Calculated properties

- monoclinic HfO₂ (space group P2₁/c, #14), (C_{O} + Sn_{Hf}) complex, charge +1, spin 1/2, on the O site with 3 Hf at a mean 2.08 Å, about C1 symmetry, nucleus: O with 4 Hf at 2.11 to 2.25 Å, 2.7 Å from the atom with the most spin: PBEsol on HSE06 geometries (remark: this charge is never the stable one) isotropic ¹⁷O hyperfine constant A_iso -8.43 MHz, anisotropic ¹⁷O hyperfine coupling constant b (A∥ = a + 2b) -3.20 MHz, eQV_zz/h at the ¹⁷O nucleus -0.75 MHz, spin density integrated over the atom's Voronoi cell 0.023 electrons